[r2SCAN+rVV10] one Fe atom on free-standing monolayer 1T-PtSe2 with two Se vacancies, one in each face and as close as they can be (remark: not checked against measurements; leaving the opening costs more): penetration barrier through the sheet from the landing site = 0.84 eV
[HSE06 (relaxed in HSE06)] interstitial O2 molecule in amorphous In-Ga-Zn oxide (In:Ga:Zn = 3:2:1), E_F at the CBM, relative to O2 gas (remark: a learned potential made the glass; not checked against measurements, and a related check on crystals missed; without dispersion): site-to-site spread (1σ) in formation energy next to voids for charge state 0 = 0.39 eV, site-to-site spread (1σ) in formation energy next to voids for charge state -1 = 0.27 eV, site-to-site spread (1σ) in formation energy next to voids for charge state -2 = 0.29 eV
[LAK on r2SCAN geometries] low-density a-InGaZnO4 model with ρ = 4.75 g·cm⁻³, O atom (bonded to 2 In and 1 Zn; 3.59 Å from the defect) at an O vacancy holding one H (charge +1; as H on metal; the missing O was bonded to 2 Ga and 1 Zn; nearest metals Zn at 2.0 Å, Ga at 2.5 Å, Ga at 3.3 Å, In at 3.6 Å and In at 3.7 Å) (remark: such values missed their lab check; a learned potential made the glass; includes a lasting rearrangement of the glass): ¹⁷O quadrupole coupling constant (C_Q) = 5.03 MHz
[rev-vdW-DF2//r2SCAN+rVV10] amorphous SiO2 with 4.1 F per nm², etch step (*O)2SiF2 + HF(g) + NH3(g) → (*O)SiF3 + *OH + NH3(g) (HF breaking the Si-O back bond, with NH3 as the proton's relay), at the Si that starts bonded to F at 1.56, F at 1.58, O at 1.60 and O at 1.61 Å, whose 1.61 Å bond breaks, 1.45 nm² cell (remark: r2SCAN+rVV10 missed its lab check on barriers; a barrierless path may exist; a higher saddle may lie on the way; one patch of a glass that a learned potential made; one site of one small amorphous model; the saddle covers only a later part of the step; the surface is metastable, as it has a lower form): transition state energy E_TS referenced to the free reactants = -1.02 eV